compound & system & functional & remark & core-level Mo 3d5/2 binding energy (from the Fermi level, calibrated to one measured line) [eV] & core-level Mo 3d5/2 binding-energy shift (relative to the substrate's own line) [eV] \\
\hline
O-covered Mo(110) (0.50 ML, threefold sites, 2×1) & surface Mo atom (bonded to 2 O and 10 Mo, and to C of the adsorbate; 1.1 Å below the adsorbate-free surface's top heavy atom) beside intact adsorbed CF2, coverage = 0.89/nm2 & PBEsol ΔSCF on r2SCAN+rVV10 geometries & its lab check passed, but had no case like this & 228.05 & 0.15 \\